First-principles data

crystal  system  theory  remark  result
NH2-terminated α-cristobalite SiO2(101) at 4.9 NH2 nm⁻²  etch step (*O)3SiF + H2O(g) → (*O)2SiF(OH) + *OH (H2O breaking the Si-O back bond), A_cell = 1.63 nm²  transition-state theory on rev-vdW-DF2//r2SCAN+rVV10  r2SCAN+rVV10 missed its lab check on barriers; the surface is metastable, as it has a lower form  log10 of the elementary-step rate per free surface site in s⁻¹ from the gas at p = 1 Torr and T = 25 °C -11.2; log10 of the elementary-step rate per free surface site in s⁻¹ from the gas at p = 1 Torr and T = 250 °C -5.8; log10 of the elementary-step rate per free surface site in s⁻¹ from the gas at p = 1 Torr and T = 600 °C -2.8; log10 k (k in s⁻¹, reaction from the adsorbed state, 25 °C) -7.6; log10 k (k in s⁻¹, reaction from the adsorbed state, 250 °C) 0.6; log10 k (k in s⁻¹, reaction from the adsorbed state, 600 °C) 4.9
Ge(111), with one Br on each top Ge atom  etch step (*Ge)3GeBr + HF(g) → (*Ge)3GeF + HBr(g) (HF replacing Br), 1.25 nm² cell  transition-state theory on rev-vdW-DF2//r2SCAN+rVV10  r2SCAN+rVV10 missed its lab check on barriers; a higher saddle may lie on the way  log10 of the gas-surface reaction rate per open site in s⁻¹ at 1 Torr and 25 °C, gas phase as the initial state -15.7; log10 of the gas-surface reaction rate per open site in s⁻¹ at 1 Torr and 250 °C, gas phase as the initial state -7.8; log10 of the gas-surface reaction rate per open site in s⁻¹ at 1 Torr and 600 °C, gas phase as the initial state -3.5; log10 of the surface reaction rate constant in s⁻¹ at 25 °C, from the adsorbed state -9.6